- aluminum selenide in P3_1: HSEsol formation energy per atom -1.0 eV atom⁻¹; vs measured: Al2Se3 (phase not stated): formation enthalpy = -129 kcal/mol (298 K)